Computed values

| Compound | Symmetry | Case | Method | Remark | Result |
|---|---|---|---|---|---|
| dimethylaminosilane (DMAS) adsorbed on a bare Mo(110) slab | - | intact molecule, surface coverage 0.89 nm^-2 | r²SCAN+rVV10 | at best metastable, as a reacted form is lower in r2SCAN+rVV10 | shortest adsorbate–surface Si–Mo distance 2.54 angstrom; shortest adsorbate–surface N–Mo distance 2.30 angstrom; shortest adsorbate–surface H–Mo distance 1.82 angstrom; largest adsorption-induced change in Si-H bond length 0.229 angstrom; largest adsorption-induced change in Si-N bond length 0.127 angstrom; largest adsorption-induced change in C-N bond length 0.024 angstrom |
| Sn substituting for Ni at the Σ5 (310)[001] symmetric tilt grain boundary in CsCl-type NiAl | - | substituting on the most compressed Ni site, one solute atom per 0.78 nm² | r²SCAN | not checked against measurements; the solute relaxes over 1 Å off that site | solute binding energy relative to a substitutional site in bulk NiAl, negative if bound -0.87 eV |
| gas-phase DEA reaction SiH3OO + e⁻ → SiH3O⁻ + O | - | parent molecule: silylperoxyl radical | ωB97M-V//ωB97X-D3(BJ) | not checked against measurements | thermochemical onset at 0 K -0.48 eV |
| process NClBr2(g) + e⁻ → NClBr(g) + Br⁺(g) + 2e⁻ | - | - | PBE0-D3(BJ)//ωB97X-D3(BJ) | not checked against measurements | thermochemical onset at 0 K 12.75 eV |
| hydrolysis of the Ge-Ge bond in GeH(GeH3)(OH)-GeH3 (a cluster model of germanium) in aqueous solution | - | direct pathway with no adduct intermediate, in pure water, 3 extra water molecules treated explicitly | r²SCAN-D4/SMD//B3LYP-D4 | this method missed its lab check; in ωB97M-V/SMD it lies below a neighboring minimum, so is no barrier from that side | Gibbs free energy of the second transition state (H transfer) relative to the separated reactants at 25 °C 113.4 kJ mol⁻¹ |
| rhodium aluminide | Pm-3m, cubic | Ti dopant on a Rh site (Ti_Rh) | r²SCAN + defect scattering theory | not checked against measurements; it's magnetic in only some functionals | residual resistivity per atomic percent in the dilute limit 20.9 μΩ cm per at.% |
| gaseous MoF5(NHtBu) | - | name: (tert-butylamido)pentafluoromolybdenum | r²SCAN-D4//ωB97X-D3(BJ) | not checked against measurements | IE_v 10.09 eV; EA_vert 2.35 eV; AEA 3.09 eV; vertical electron detachment energy of the anion 3.33 eV |
| Al self-diffusion along the Σ5 (210)[001] symmetrical tilt grain boundary in face-centred cubic Al | - | - | PBEsol | the same calculation in r2SCAN missed its lab check | vacancy migration barrier along [001] (Al vacancy) 0.27 eV; vacancy migration barrier along [1-20] (Al vacancy) 0.27 eV; Al SIA migration energy along [001] 0.29 eV |
| aqueous conversion of [ZrF3(H2O)5]⁺ (distorted square antiprismatic, singlet) to [ZrF3(H2O)4]⁺ (capped trigonal prismatic, singlet) | - | water gained or lost referenced to the liquid | PBE0-D3(BJ)/SMD//B3LYP-D4 with no outer waters | not checked against measurements | standard Gibbs energy difference (products − reactants) at 25 °C -15.0 kJ mol⁻¹ |
| In-Ga-Zn oxide (amorphous, 3:2:1 metal atomic ratio) | - | metal with a share of the trapped electrons at an O vacancy holding one H (charge -1; with two electrons trapped on metals) | LAK ΔSCF on r²SCAN geometries | not checked against measurements; a learned potential made the glass; most sites may ionize in a larger cell; some sites include a lasting rearrangement of the glass; most sites are probably less stable than at charge +1 | 1-sigma scatter of the In 3d core-electron binding energy shift (ΔCEBE) across 9 sites where the atom concerned is indium 0.32 eV |
| P21/m AuAl(010) with one adsorbed C atom per cell | - | 160 Å² surface cell, cell with β = 92° | LAK + Boltzmann transport | the same calculation in r2SCAN missed its lab check on pure metals; includes a change of the whole surface's reconstruction; a wider cell would probably scatter more | degree of diffuse electron scattering, 1 - p (0 when purely specular) 0.499; Δρ·d per surface, thick-film limit, averaged over current directions 10.19 μΩ cm nm; (ρ − ρ_bulk)·d per surface of a thick film, current parallel to [100] 12.77 μΩ cm nm; added resistivity times thickness per surface of a thick film (current perpendicular to [100]) 7.56 μΩ cm nm; diffuse electron scattering cross section per defect 42.5 Å²; Δ(ρt) relative to the clean surface, per defect per nm² 8.67 μΩ cm nm |
| water interstitial (H2O or 2 OH) in amorphous In-Ga-Zn oxide of atomic ratio In:Ga:Zn = 3:1:1 | - | at a site beside a void where it rests at charge 0 as a whole molecule, with O bonded to In at 2.33 Å, In at 2.59 Å | DD-PBE0 | a learned potential made the glass; not checked against measurements, and a related check on crystals missed; one site in one model | total energy of the two-hydroxyl configuration minus that of the molecular configuration -0.01 eV |
| amorphous In-Ga-Zn oxide (In:Ga:Zn = 1:2:1) | - | Ga atom (bonded to 5 O; to 4 O without the defect; 1.94 Å from the defect) at an O vacancy (charge +2; the missing O was bonded to 1 In and 2 Ga; nearest metals In at 1.8 Å, Ga at 1.9 Å, Ga at 2.2 Å, Ga at 3.5 Å and Zn at 3.7 Å) | r²SCAN | not checked against measurements; a learned potential made the glass; includes a lasting rearrangement of the glass; without the cell's charged background, about 0.2 eV higher per unit of positive charge; with the core hole its sign may differ | Ga 1s BE shift (initial state only) vs. mean Ga BE of the defect-free film -0.08 eV; initial-state chemical shift of the Ga 1s XPS binding energy from the same atom's defect-free value -0.19 eV |
| decomposition of chemisorbed or physisorbed CH3N to surface-bound CH3 and N on Si/Ti-terminated Ti5Si3(0001) | - | - | rev-vdW-DF2 | this method missed its lab check; the program warned about an electronic state | activation energy (E_a) relative to the adsorbed reactant state 1.39 eV |
| amorphous SiO2 with 4.1 OH groups/nm² | - | Si atom (in ClH2OSi; bonded to H, O and Cl, and to O of the surface) of the adsorbed product of the step O-SiHCl2* + H2O → O-SiHCl(OH)* + HCl (earlier: SiHCl3 binds at O-H and loses Cl as HCl), areal coverage of 0.69 per square nanometer | PBEsol ΔSCF on r²SCAN+rVV10 geometries | its lab check passed, but had no case like this; one small patch, and a learned potential made the glass; the surface is metastable, as it has a lower form; the product may have lower forms | Si 2p3/2 core-level binding energy (CLBE, from the surface's pre-adsorption vacuum level, aligned to one measured peak) 108.35 eV; Si 2p3/2 CLS relative to the substrate component -0.24 eV |
| unpassivated Cu(111) surface | - | reaction EtSH → SEt* + H* (dissociative adsorption), cell cross-section 0.88 nm² parallel to the surface | transition-state theory on r²SCAN+rVV10 | this method missed its lab check on barriers | log10 of the surface reaction rate constant in s⁻¹, starting from the adsorbed state, at 100 °C 9.4; log10 of the surface reaction rate constant in s⁻¹, starting from the adsorbed state, at 200 °C 10.1; log10 of the surface reaction rate constant in s⁻¹, starting from the adsorbed state, at 300 °C 10.6; log10 of the surface reaction rate constant in s⁻¹, starting from the adsorbed state, at 400 °C 11.0 |